Computed values

## Mo native oxide, modeled as a-MoO₃ with 4.1 OH/nm², reaction Ru(chd)(CO)3 → Ru(chd)(CO)2* + CO (Ru(chd)(CO)3 = tricarbonyl(1,3-cyclohexadiene)ruthenium), cell footprint 1.46 nm²
r²SCAN+rVV10 results
remark: this method missed its lab check on barriers; from a constrained structure, not a true saddle; one patch of a glass that a learned potential made
transition-state energy (relative to the separated reactants): 0.06 eV

## S-substituted RhAl(110) (one Al replaced in the terminating Al/Rh plane), structural relaxation displaces sulfur from the site
RPBE on rescaled rev-vdW-DF2 geometries results
remark: the same calculation in rev-vdW-DF2 missed its lab check on pure metals
substitution energy (S taken from gaseous H2S minus H2, Al returned to solid Al): 1.29 eV
segregation energy (from the like site 4.3 Å deep, negative if this site is favored): -2.93 eV

## gaseous BMe(NMe2)2
PBE0-D3(BJ) results
B-C distance (centre to ligand): 1.588 Å
B-N distance (centre to ligand): 1.428 Å
intrinsic atomic orbital charge on the central B: 0.34 e
Bader charge on the central B: 2.14 e

## rutile-structured TiO₂, (100)-oriented film, in-plane lattice fixed to that of WO₂, space group C2, axes as in undistorted rutile
DFT (LDA) results
remark: the same calculation in PBEsol on the r2SCAN+rVV10 structure missed its lab check; one mode may be slightly unstable
optical permittivity along a: 6.70
optical permittivity along b: 7.20
optical permittivity along c: 8.84

## H₂O(ads) → OH(ads) + H(ads) on Si-terminated tetragonal WSi₂(112)
rev-vdW-DF2 results
remark: this method missed its lab check
activation barrier from the adsorbed reactant: 0.38 eV
energy of the transition state relative to the gas-phase reactant: -0.06 eV

## gas-phase dissociation Si(OH)(OMe)2 → Si(OMe)2 + OH
r²SCAN-D4//ωB97X-D3(BJ) results
remark: not checked against measurements
bond dissociation energy at 0 K: 3.55 eV

## the gas-phase reaction Zr(OMe)3(OiPr) → ZrH(OMe)3 + Me2CO
ωB97M(2)//PBE0-D3(BJ) results
remark: not checked against measurements
reaction enthalpy at 298 K: 217.1 kJ/mol

## AlOs (#221), V(Os) defect
LAK + defect scattering theory results
remark: not checked against measurements; spin-orbit coupling would change it
residual resistivity in the dilute limit: 7.51 μΩ cm per at.%